First-principles data

compound & system & method & remark & relative energy with respect to AbA BaB stacking [meV per unit cell] & d$_{int}$ (distance between the layers' facing atomic planes) [Å] \\
\hline
bilayer of H-WSTe (S-W-Te from the bottom) on H-WSTe (Te-W-S from the bottom) midway between AbA BaB and AbA CbC stacking & stacking notation starts at the bottom, capitals mark anions & r2SCAN+rVV10 & not checked against measurements & 15.32 & 3.163 \\